[an independent-particle absorption spectrum (r2SCAN, shifted to HSE06's gap)] BiScKr2F6 in Fm-3m, gap: HSE06, wavelength: 193, thickness: 500: Abbe number = 50.4
[an independent-particle absorption spectrum (r2SCAN+rVV10, shifted to HSE06's gap)] Li3LuF6 in R3, gap: HSE06, wavelength: 589, thickness: 500: Abbe number = 116.7